AgHg2GaSe4 (Cm)
functional: r2SCAN+rVV10
net moment: 0.00 μB per atom

rhombohedral gallium selenide (Ga<sub>3</sub>Se) (R-3m, #166)
functional: r2SCAN+rVV10
shear modulus: 32 GPa
Young's modulus: 80 GPa

LuAsO4 (I41/a)
functional: r²SCAN
bulk modulus: 170 GPa

langasite-type Ba<sub>3</sub>Fe<sub>3</sub>SbSi<sub>2</sub>O<sub>14</sub>
functional: r²SCAN
frequency of the strongest infrared line: 842 cm⁻¹
strength of the strongest infrared line: 3016 km/mol per formula unit
strength per volume of all the infrared lines: 53.33 km/mol per Å³
share of the strongest infrared line in the strength of all: 17 %
highest vibration at Γ, without the longitudinal shift: 988 cm⁻¹

tetragonal Ag<sub>2</sub>CdGeS<sub>4</sub> (I-4, #82), (110) facet
functional: r²SCAN
surface energy: 0.50 J/m²

monoclinic zinc beryllium selenide (ZnBe<sub>2</sub>Se<sub>3</sub>) (Cc, #9)
functional: r²SCAN
energy of formation: -0.90 eV per atom

PrGaTe2 (P21/m)
functional: DD-RSH-CAM
remark: 4f levels left out
calculated band gap: 1.20 eV

tetragonal ZrSiPo (P4/nmm, #129)
functional: rev-vdW-DF2
volume: 23.9 Å³ per atom

monoclinic ZrSi<sub>2</sub>O<sub>6</sub> (C2/c, #15)
functional: r²SCAN
bulk modulus: 100 GPa

cubic Ga<sub>4</sub>As<sub>3</sub>N (P-43m, #215)
functional: r²SCAN
transmittance of daylight through a film 10 nm thick: 64 %
plasmonic quality −ε1/ε2 at 633 nm: 0.00
reflectance at 633 nm: 28 %
contrast of the reflectance between polarisations at 633 nm: 0 points
redness a* less yellowness b*: 7.8

HfZrC2 (R-3m)
functional: r²SCAN
calculated band gap: 0.00 eV

orthorhombic Li-Ba-Mg compound Li<sub>10</sub>BaMg<sub>2</sub> (Fmmm, #69)
functional: r²SCAN
bulk modulus: 15 GPa

orthorhombic hafnium boride (Hf<sub>2</sub>B<sub>3</sub>) (Cmcm, #63)
functional: the Boltzmann equation for a metal (on r2SCAN's electron-phonon coupling, with PBEsol's spin-orbit correction)
mean free path of electrons at 300 K in r2SCAN, with any correction for spin-orbit coupling: 12.7 nm
phonon-limited resistivity at 300 K: 14.96 μΩ cm
resistivity at 300 K of a square wire 8 nm wide in r2SCAN, with any correction for spin-orbit coupling: 20.9 μΩ cm
Drude lifetime of the electrons at 300 K in r2SCAN, with any correction for spin-orbit coupling: 18.4 fs
ratio of the highest to the lowest resistivity by direction in r2SCAN, with any correction for spin-orbit coupling: 1.65
phonon-limited resistivity at 300 K along the best direction in r2SCAN, with any correction for spin-orbit coupling: 11.19 μΩ cm

Mg30ZnNiO32 (P4/mmm)
functional: r2SCAN+U
free path beyond which half of the heat is carried at 300 K by the Boltzmann equation in r2SCAN+U: 346.7 nm
share of the heat-carrying phonons' scattering that is by four-phonon collisions at 300 K by the Boltzmann equation in r2SCAN+U: 4.2 %

orthorhombic yttrium nickel germanide (Y<sub>3</sub>Ni<sub>2</sub>Ge<sub>3</sub>) (Cmcm, #63)
functional: r²SCAN
volume: 19.0 Å³ per atom

BaMg5Bi4 (P-3m1)
functional: HSE06 with spin-orbit coupling
calculated band gap: 0.00 eV

NaSc3Se4 (P63/mmc)
functional: r²SCAN
bulk modulus: 62 GPa

Rb3MnO3 (P21/c)
functional: r²SCAN
net moment: 0.00 μB per atom

Sc3Bi2Te (C2/m)
functional: r2SCAN+rVV10
volume: 26.3 Å³ per atom

cubic Mg-Ta-Ru compound MgTaRu<sub>2</sub> (Fm-3m, #225)
functional: r²SCAN
net moment: 0.00 μB per atom

HfZr4C5 (R-3m)
functional: r²SCAN
energy of formation: -1.02 eV per atom

perovskite lanthanum scandate
functional: Boltzmann equation in r2SCAN
share of the lattice thermal conductivity that is tunnelling between modes at 300 K by the Boltzmann equation in r2SCAN: 8.54 %
ratio of the lattice thermal conductivity in r2SCAN at 300 K in the best direction to that in the worst: 1.17
lattice thermal conductivity in r2SCAN at 300 K in the worst direction: 4.71 W/(m K)
mean width of the phonons, as a share of their frequency, in r2SCAN at 300 K: 2.6 %
mean lattice thermal conductivity at 300 K by the Boltzmann equation in r2SCAN: 5.13 W/(m K)

Zn3TeSe2 (Cc), gap: own, wavelength: 589, thickness: 500
functional: r2SCAN with independent particles and r2SCANh's gap, at 589 nm
refractive index at 589 nm, if that lies below the direct gap: 2.763
birefringence at 589 nm, if that lies below the direct gap: 0.011

tetragonal Ag-Zn compound Ag<sub>6</sub>Zn<sub>7</sub> (I4/mmm, #139)
functional: GGA-PBEsol
bulk modulus: 115 GPa